Task: estimate the LDA on r2SCAN+rVV10 geometries result for a free-standing (101) film of 8 cation layers cut from polar orthorhombic (Pca21) Hf0.5Zr0.5O2 (polar axis c, Hf and Zr in alternate planes, with 1 × (O added as a peroxide) on each face per 37 Å² cell) (remark: not checked against measurements; it may have no barrier to the lower form; only metastable).
Answer: vacuum level difference between the polar faces (positive minus negative) -2.05 eV